DFT results

1. LaAsO4 (I41/amd, tetragonal): DD-r²SCANH with spin-orbit coupling DD-r2SCANH minimum direct gap minus fundamental gap 0.05 eV